Calculated properties

With DFT (PBE), we obtain for In2CS(11-20) (R3m, #160) (7.7 Å film) a theoretical electronic band gap of 0.55 eV.
With DFT (PBEsol), we obtain for O substituting for N (next to 4 Hf and 2 Zr) in HfZrN2 (Pmma) (1 in 16) a cell parameter a of 5.419 Å, a b-axis lattice constant of 3.143 Å, a cell length c of 5.442 Å, an average distance from the dopant site to its 6 nearest neighbors of 2.306 Å and a volume change per atom of 0.049 %.
Calculations on ordered Na2ZnSn0.5Ge0.5O4 (P-1, #2) with DFT (PBE) yield a cell volume per atom of 11.4 Å^3/atom.
With PBE+D3(BJ), we obtain for substitutional vanadium on the Ta site in TaWS3Se (P3m1, #156) (1 in 4) a cell parameter a of 3.239 Å, a cell length c of 12.21 Å, an average distance from the dopant site to its 6 nearest neighbors of 2.447 Å and a volume change per atom of -1.261 %.
With HSE06@PBE, we obtain for ordered Na1.5Li1.5Sb(11-20) (P3m1, #156) (12.7 Å film) a CBM depth below vacuum of 2.64 eV.
With r2SCAN meta-GGA, we obtain for substitutional Tl on the Cs site in CsTaTe3 (P6_3/mmc, #194) (1 in 6) (remark: doubtful: the cells may differ in a second way, such as a distortion that only some of them made, so their differences needn't come from the stated change) a cell parameter a of 8.155 Å, a cell length c of 6.366 Å, an average distance from the dopant site to its 12 nearest neighbors of 3.968 Å and a volume change per atom of -2.094 %.
With DFT (PBE), we obtain for cubic antiperovskite Ca3NBi a modulus of rigidity (Hill average) of 46.99 GPa, an E_VRH of 109.4 GPa, a C11 of 112.7 GPa, a C12 of 25.10 GPa, a C44 of 49.27 GPa and a Poisson's ratio νH in the Hill approximation of 0.164.
Calculations on a neutral Mo vacancy (next to 3 Se and 3 Te) in ordered MoSe0.5Te1.5 (P3m1, #156) (24-atom cell) with rev-vdW-DF2 yield a mean outward relaxation of the nearest neighbours around the defect of -0.037 Å and a maximum displacement of a host atom from its unrelaxed position of 0.110 Å.
Calculations on the (010) surface of Cd3ZnS2Se2 (Cm) (8.4 Å film) with DFT (PBE) yield a CBM depth below vacuum of 4.26 eV.
With DFT-LDA, we obtain for Bi substituting for Te (site 1 of 4) in Cd5SeTe4 (R3m) (1 in 16) (remark: doubtful: the moment doesn't fit the electron count, so bands are partly filled on this k-mesh) a total magnetization of the cell of 0.581 μB and a highest spin magnetic moment among all atomic sites of 0.285 μB.
With DFT-LDA, we obtain for substitutional Ge on the In site in corundum-type In2S3 (1 in 12) a cell parameter a of 6.505 Å, a cell length c of 17.46 Å, an average distance from the dopant site to its 6 nearest neighbors of 2.528 Å and a volume change per atom of -0.640 %.
Calculations on a sheet of In3Al2GaS3Se3 with DFT (PBEsol) yield an average in-plane Young's modulus Y2D of 62.79 N/m.